- defect chalcopyrite cadmium gallium telluride (I-4): HSE06@PBE calculated bandgap 1.7 eV
- GdMn2Co9Ni (Imm2): PBE+U net spin moment 1.0 μ_B/atom
- rock-salt titanium nitride (Fm-3m), uniaxial strain ε = -1% along [110]: PET-OMAD-S (machine-learned potential) (remark: without LO-TO splitting) highest phonon wavenumber at q = 0 (without LO–TO splitting) 542 cm-1
- tetragonal strontium hafnate: DFT-PBEsol atomic volume 14 A^3/atom